{"formula": "SiH₃CH₃(ads) → SiH₂CH₃(ads) + H(ads) over Cp-precovered (1.9 per nm²) Ni/Si-terminated NiSi(111)", "case": "A = 1.54 nm²", "xc": "optB88-vdW//rev-vdW-DF2", "remark": "the same calculation in rev-vdW-DF2 missed its lab check on clean surfaces' barriers; the clean surface's cell may differ in width", "coverage-induced shift of the transition-state energy from its clean-surface value, both relative to the gas phase [eV]": -0.02}
{"formula": "H loss from SiH₃N(CH₃)₂* to give SiH₂N(CH₃)₂* and H* on the Si-terminated (110) facet of Mo₃Si already carrying 8.9 Si adatoms per nm²", "case": "A = 1.35 nm²", "xc": "RPBE//rev-vdW-DF2", "remark": "it binds differently on the clean surface", "coverage-induced shift of the transition-state energy from its clean-surface value, both relative to the gas phase [eV]": 1.53}